Calculated properties

| formula | case | functional | remark | result |
|---|---|---|---|---|
| (2×4) mixed-dimer phase of the bare InP(001) surface | reaction As4(g) → As4* (adsorption of a growth species), 2.77 nm² cell | rev-vdW-DF2//r2SCAN+rVV10 | not checked against measurements | adsorption energy (negative if bound) -0.88 eV |
| atomic H on the ferromagnetic Co(0001) surface | 2.1 H atoms/nm², most stable site | r2SCAN+rVV10 on rescaled rev-vdW-DF2 geometries | the same calculation in rev-vdW-DF2 missed its lab check on pure metals | adsorption energy (H taken from gaseous ½ H2, negative if exothermic) -0.60 eV |
| AlMe3 adsorbed on Si(110), with one H on each top Si atom | coverage 0.80 per nm², intact | ωB97M-V//r2SCAN+rVV10 | not checked against measurements | adsorption energy (against half a free Al2Me6 molecule) -0.02 eV |
| one Ne atom on free-standing monolayer 1H-MoS2 with O in place of one S of the upper face | - | RPBE-D3(0) on r2SCAN+rVV10 geometries | r2SCAN+rVV10 missed its lab check on the few such cases measured | adsorption energy (in its physisorption well on the upper side, negative if bound) -0.049 eV |
| H(ads) on the (Al,Rh)-terminated (110) face of RhAl | 1.3 H atoms/nm², most stable site | r2SCAN+rVV10 on rescaled rev-vdW-DF2 geometries | the same calculation in rev-vdW-DF2 missed its lab check on pure metals | adsorption energy (H taken from gaseous ½ H2, negative if exothermic) -0.57 eV |
| AlMe3 adsorbed on chlorinated rutile TiO2(110), with 2.6 terminal Cl and 2.6 bridging Cl per nm² | coverage 0.87 per nm², intact | ωB97M-V//r2SCAN+rVV10 | not checked against measurements; depends on the slab's thickness; at best metastable, as a reacted form is lower in r2SCAN+rVV10 | adsorption energy (against half a free Al2Me6 molecule) -0.80 eV |
| AlN(0001) with OH on three of every four top Al atoms and H2O on the fourth, with adsorbed AlCl3 | coverage 1.00 per nm², intact | ωB97M-V//r2SCAN+rVV10 | not checked against measurements; the slab has an unscreened polarization field; the surface is metastable, as it has a lower form; a bond of the surface opens | adsorption energy (against half a free Al2Cl6 molecule) -2.21 eV |
| Si* on Al-terminated RuAl(100) | 1.4 Si atoms/nm², most stable site | BEEF-vdW on rescaled rev-vdW-DF2 geometries | the same calculation in rev-vdW-DF2 missed its lab check on pure metals | adsorption energy (Si taken from solid Si, negative if exothermic) 0.09 eV |
| AlCl3/a-Al2O3 (7.2 F nm⁻²) | coverage 0.90 per nm², intact | r2SCAN+rVV10 | not checked against measurements; one small patch, and a learned potential made the glass; the surface is metastable, as it has a lower form; a bond of the surface opens | adsorption energy (against half a free Al2Cl6 molecule) -1.25 eV |
| BH3 on Ru(0001)-(1×1)-H with H in fcc hollow sites | coverage 0.99 per nm², intact | r2SCAN+rVV10 | not checked against measurements; a bond of the surface opens | adsorption energy (against half a free B2H6 molecule) -0.58 eV |
| AlMe3 adsorbed on β-Si3N4(0001) with 6.0 Cl and 6.0 NH per nm² | coverage 0.67 per nm², intact | rev-vdW-DF2//r2SCAN+rVV10 | not checked against measurements; at best metastable, as a reacted form is lower in r2SCAN+rVV10 | adsorption energy (against half a free Al2Me6 molecule) 0.10 eV |
| atomic C on the Ta(110) surface | 1.6 C atoms/nm², most stable site | r2SCAN+rVV10 on rescaled rev-vdW-DF2 geometries | the same calculation in rev-vdW-DF2 missed its lab check on pure metals | adsorption energy (C taken from gaseous CH4 minus 2 H2, negative if exothermic) -0.04 eV |
| adsorbate-free GaAs(001)-β2(2×4) | reaction GaCl(g) → GaCl* (adsorption of a growth species), 2.55 nm² cell | r2SCAN+rVV10 | not checked against measurements | adsorption energy (negative if bound) -1.56 eV |
| AlCl3 adsorption complex on clean W(110) | coverage 0.88 per nm², intact | r2SCAN+rVV10 | this method missed its lab check; at best metastable, as a reacted form is lower in r2SCAN+rVV10 | adsorption energy (against half a free Al2Cl6 molecule) -1.99 eV |
| system of one CO molecule and an unsupported graphene layer with a naphthalene-like C10 unit cut out and each of the 8 rim atoms functionalized with one H | - | RPBE-D3(0) on r2SCAN+rVV10 geometries | r2SCAN+rVV10 missed its lab check on the few such cases measured | adsorption energy (in its physisorption well, negative if bound) -0.160 eV |
| one O2 molecule on free-standing monolayer 1H-WS2 with two S vacancies, one in each face and as close as they can be | - | rev-vdW-DF2 on r2SCAN+rVV10 geometries | r2SCAN+rVV10 missed its lab check on the few such cases measured; the molecule can also react with the sheet | adsorption energy (in its physisorption well, negative if bound) -0.159 eV |